Density: calculated and measured

### SmBN2 (R-3c)
| source | value | notes |
|---|---|---|
| measured | 6.65 g/cm³ | rhombohedral, X-ray density, XRD |
| DFT (r2SCAN) | 6.64 g/cm³ | calculated |

### Al4C3 (R-3m)
| source | value | notes |
|---|---|---|
| measured | 2.95 g/cm³ | D71 |
| measured | 2.99 g/cm³ | theoretical density |
| measured | 3 g/cm³ | X-ray density, X-ray diffraction |
| PBE+D3(BJ) | 3.309 g/cm³ | calculated |

### RbF (Fm-3m)
| source | value | notes |
|---|---|---|
| measured | 3.86 g/cm³ | halite type |
| measured | 3.843 g/cm³ | rock salt, 300 K, X-ray density |
| DFT (LDA) | 4.247 g/cm³ | calculated |

### cubic perovskite KZnF3
| source | value | notes |
|---|---|---|
| measured | 4.02 g/cm³ | perovskite |
| measured | 4.024 g/cm³ | cubic perovskite, 295 K, X-ray density |
| DFT-PBE | 3.801 g/cm³ | calculated |

### CaPdF6 (R-3)
| source | value | notes |
|---|---|---|
| measured | 3.81 g/cm³ | LiSbF6 type, X-ray |
| measured | 3.8 g/cm³ | LiSbF6 type, direct density measurement |
| DFT (r2SCAN) | 3.8 g/cm³ | calculated |
| DFT-PBE | 3.425 g/cm³ | calculated |
| PBE0 | 3.45 g/cm³ | calculated |

### BeAlSiO4(OH) (P21/c)
| source | value | notes |
|---|---|---|
| measured | 3 g/cm³ | euclase |
| measured | 3.1 g/cm³ | euclase, monoclinic |
| measured | 3.116 g/cm³ | euclase, 298 K, X-ray diffraction |
| measured | 3.05 g/cm³ | euclase, specific gravity |
| DFT (r2SCAN) | 3.09 g/cm³ | calculated |
| r2SCAN+rVV10 | 3.11 g/cm³ | calculated |

### NiAs-type NiTe (P63/mmc)
| source | value | notes |
|---|---|---|
| measured | 8.5 g/cm³ | NiAs type, X-ray density, X-ray powder diffraction |
| measured | 8.08 g/cm³ | NiAs type, powder, pycnometry |
| DFT-PBE | 8.32 g/cm³ | calculated |
| DFT-PBEsol | 8.742 g/cm³ | calculated |
| DFT (r2SCAN) | 8.36 g/cm³ | calculated |

### Zr2Al3 (Fdd2)
| source | value | notes |
|---|---|---|
| measured | 4.7 g/cm³ | X-ray density |
| DFT (r2SCAN) | 4.7 g/cm³ | calculated |
| r2SCAN+rVV10 | 4.72 g/cm³ | calculated |

### gamma-S3O9 (Pna21)
| source | value | notes |
|---|---|---|
| measured | 2.29 g/cm³ | γ |
| r2SCAN+rVV10 | 2.46 g/cm³ | calculated |

### suolunite (Ca2Si2O5(OH)2·H2O)
| source | value | notes |
|---|---|---|
| measured | 2.69 g/cm³ | suolunite, calculated from X-ray cell |
| measured | 2.683 g/cm³ | suolunite |
| DFT (r2SCAN) | 2.72 g/cm³ | calculated |
| r2SCAN+rVV10 | 2.76 g/cm³ | calculated |
| derived from the RPA on the volume (on r2SCAN's orbitals) | 2.692 g/cm³ | calculated |

### VI3 (R-3)
| source | value | notes |
|---|---|---|
| measured | 5.21 g/cm³ | rhombohedral |
| DFT (r2SCAN) | 4.77 g/cm³ | calculated |

### PbFCl-type CaHBr
| source | value | notes |
|---|---|---|
| measured | 3.38 g/cm³ | PbClF type, 298 K |
| measured | 3.41 g/cm³ | PbFCl type |
| DFT (r2SCAN) | 3.32 g/cm³ | calculated |
| DFT-PBE | 3.01 g/cm³ | calculated |
| optB86b-vdW | 3.49 g/cm³ | calculated |

### Sn2P2Se6 (P21/c)
| source | value | notes |
|---|---|---|
| measured | 5.056 g/cm³ | single crystal, calculated from X-ray cell |
| DFT (r2SCAN) | 4.75 g/cm³ | calculated |
| DFT-PBE | 4.714 g/cm³ | calculated |
| r2SCAN+rVV10 | 4.97 g/cm³ | calculated |

### Cs3Bi (Fm-3m)
| source | value | notes |
|---|---|---|
| measured | 4.92 g/cm³ | β |
| hybrid DFT (HSE06) | 4.84 g/cm³ | calculated |
| DFT-PBEsol | 5.196 g/cm³ | calculated |
| DFT (r2SCAN) | 4.909 g/cm³ | calculated |

### antiperovskite Ti3InN
| source | value | notes |
|---|---|---|
| measured | 6.15 g/cm³ | cubic, X-ray density |
| DFT-PBE | 6.11 g/cm³ | calculated |
| DFT-PBEsol | 6.33 g/cm³ | calculated |
| DFT (r2SCAN) | 6.13 g/cm³ | calculated |

### ilmenite-type MgTiO3
| source | value | notes |
|---|---|---|
| measured | 3.976 g/cm³ | geikielite, single crystal, natural mineral, may contain a little Fe, specific gravity |
| DFT (LDA) | 4.029 g/cm³ | calculated |
| DFT-PBEsol | 3.912 g/cm³ | calculated |
| DFT-PBE | 3.793 g/cm³ | calculated |